{"formula": "rock-salt MgTe", "xc": "SCAN", "onset of the high-absorption region (α ≥ 10/μm) [eV]": 2.921, "reflectance (589 nm) [%]": 26.80, "optical constant n at 589 nm": 3.147, "optical constant k at λ = 589 nm": 0.000, "optical constant n at 193 nm": 1.559, "optical constant k at λ = 193 nm": 2.805}
{"formula": "Pd2CuAl", "sg": "I4/mmm", "case": "(100) surface, 10.0 Å film", "xc": "DFT-HSE06", "N(E) within ~0.2 eV of EF [states/eV per atom]": 0.262}
{"formula": "SrMgAl4", "sg": "P6/mmm", "xc": "DFT-r2SCAN", "mass per unit volume [g cm⁻³]": 2.717, "mean distance to the closest neighbouring atom [Å]": 2.857, "lattice parameter a [Å]": 4.613, "c [Å]": 7.289, "mean Al–neighbor distance (7 nearest neighbors) [Å]": 2.847}
{"formula": "CaSn2Te3", "sg": "P-3m1", "case": "(10-10) surface, 11.6 Å film", "xc": "r²SCAN+rVV10", "surface energy γ [J/m2]": 0.54}
{"formula": "Ti3VFe4", "sg": "No. 123", "case": "Mo_Fe defect (8-fold site), 1 in 16", "xc": "r²SCAN+rVV10", "remark": "doubtful: it includes the strain energy of another functional's geometry", "substitution energy [eV]": 0.59}
{"formula": "KNi2Sb2P2", "sg": "No. 71", "case": "Al_Ni defect, 25% Al", "xc": "DFT (LDA)", "N(E) within ~0.4 eV of EF [states/eV per atom]": 0.376}
{"formula": "CoPt2(110) surface", "sg": "No. 139", "case": "3.8 Å film", "xc": "LDA+SOC", "net magnetization [μB per atom]": 0.86}
{"formula": "Ta5Te2", "case": "Nb substituting for Ta (next to 13 Ta and 1 Te) in a sheet, 1 in 20", "xc": "MS0", "N(E) within ~0.4 eV of EF [states/eV per atom]": 0.719}
{"formula": "Pb4SnSe3TeS", "sg": "No. 6", "xc": "PET-OMAD-S (machine-learned potential)", "mean atomic volume [Å^3/atom]": 28.6}
{"formula": "Mg2CuNiGe2", "sg": "Ibam", "xc": "MACE-MPA-0 (machine-learned potential)", "formation energy from the elements [eV/atom]": -0.27}
{"formula": "Sc3Co2Ga", "sg": "No. 123", "case": "Mn_Co defect, 1 in 8", "xc": "DFT-HSE06", "remark": "doubtful", "substitution energy [eV]": 1.12}
{"formula": "Y3Pt2Au3", "sg": "P31m", "case": "Zr substituting for Y, 1 in 9", "xc": "DFT-r2SCAN", "substitution energy [eV]": 0.77}
{"formula": "Cs2TaI6(111) surface", "sg": "No. 225", "case": "6.6 Å film", "xc": "DFT (LDA)", "electron work function [eV]": 4.09}
{"formula": "Ta4Cr3C7", "sg": "No. 146", "case": "Ti_Ta defect (site 1 of 2), 1 in 8", "xc": "DFT-PBEsol", "remark": "doubtful", "spin polarisation near the Fermi level [%]": 11.98, "maximum local spin moment [Bohr magnetons]": 1.570}
{"formula": "Al4Zr2C5", "sg": "No. 166", "case": "Mo_Zr defect, 1 in 6", "xc": "DFT-HSE06", "substitution energy [eV]": 2.57}
{"formula": "melilite-type Ba2CuGe2O7(100) surface", "case": "4.2 Å film", "xc": "DFT-HSE06", "surface energy γ [J/m2]": 0.78}
{"formula": "ordered Sn0.25Ge0.75", "sg": "No. 10", "xc": "DFT-r2SCAN", "shortest distance between non-H atoms [Å]": 2.448}
{"formula": "Sr2ScBiO6(11-20) surface", "sg": "No. 148", "case": "8.7 Å film", "xc": "HSEsol", "remark": "doubtful: it includes the strain energy of another functional's geometry", "surface energy γ [J/m2]": 1.23}
{"formula": "HfNi4Au", "sg": "No. 216", "xc": "r²SCAN+rVV10", "N(E) within ~0.4 eV of EF [states/eV per atom]": 0.677}
{"formula": "Ca4Ag2InGa", "sg": "No. 166", "xc": "DFT-PBEsol", "N(E) within ~0.2 eV of EF [states/eV per atom]": 0.612, "shear modulus (VRH average) [GPa]": 20.19, "VRH Young's modulus [GPa]": 52.22, "c11 [GPa]": 78.91, "c12 [GPa]": 28.49, "c13 [GPa]": 18.37}
{"formula": "alpha-RuP4(010) surface", "sg": "No. 14", "case": "7.0 Å film", "xc": "r²SCAN+rVV10", "E_vac − E_CBM [eV]": 5.11}
{"formula": "CuZn2P2O8(001) surface", "sg": "No. 2", "case": "12.3 Å film", "xc": "DFT-HSE06", "E_vac − E_CBM [eV]": 4.86}
{"formula": "Sr2CuO3", "sg": "No. 71", "case": "Cd_Sr defect, 1 in 10", "xc": "vdW-DF3-opt1", "N(E) within ~0.4 eV of EF [states/eV per atom]": 0.130}
{"formula": "Pu3Ga", "sg": "Pm-3m", "xc": "DFT-PBEsol", "remark": "not the ground state", "mean atomic volume [Å^3/atom]": 21.9}